At the PBEsol ΔSCF on r2SCAN+rVV10 geometries level, a surface W atom (bonded to H and 10 W, and to Si of the adsorbate; level with the adsorbate-free surface's top heavy atom) beside reacted SiHMe3 (split into C3H9Si (on W) and H (on W)) on W(110) (clean surface) (adsorbed at a surface density of 0.88 × 10¹⁴ per cm²) (remark: its lab check passed, but had no case like this; other products may be lower) shows a core-level W 4f7/2 binding energy (from the Fermi level, calibrated to one measured line) of 31.13 eV and a core-level W 4f7/2 binding-energy shift (relative to the substrate's own line) of -0.26 eV.